DFT results

PBE gives Li2 Nb1 O6 V1 (R3) a V/N of 10.3 A^3/atom. PBE gives rhombohedral BFO (+1% biaxial strain in the (0001) plane) a calculated band gap E_g of 1.04 eV. CHGNet 0.3.0+D3(BJ) (machine-learned potential) gives Al2 Bi1 La1 O6 (R32) (+0.75% biaxial strain in the (0001) plane) a total energy per atom referenced to zero strain of 1.317 meV/atom and a direction-averaged in-plane stress σ_ip (positive for tension) of 2.619 GPa. PBEsol predicts that Hf1 Nb1 O4 (P-4m2) has a cell length a of 3.548 Å, a cell length c of 5.039 Å, a density of 8.778 g/cc, a mean distance to the closest neighbouring atom of 2.055 Å and a shortest interatomic distance involving Nb of 2.041 Å. PBEsol gives marcasite-type ruthenium diphosphide (Pnnm) (+3% biaxial strain in the (100) plane) a longest Ru bond length in the first coordination shell of 2.383 Å and a relative change in the (100) interplanar spacing of -1.897 %. PBE+D3(BJ) predicts that Br4 La1 Li1 (R-3m) has a V/N of 27.4 A^3/atom. r2SCAN gives BaPt5 (P6/mmm) (-1% biaxial strain in the (0001) plane) an average DOS within approximately ±0.2 eV of the Fermi level of 0.567 states/eV per atom, a total energy per atom referenced to zero strain of 3.047 meV/atom and a direction-averaged in-plane stress σ_ip (positive for tension) of -2.357 GPa. PBEsol predicts that Al1 As2 Ga1 (P-4m2) (-1.6% biaxial strain in the (001) plane) (remark: without LO-TO splitting) has a top zone-centre optical mode of 396 cm-1.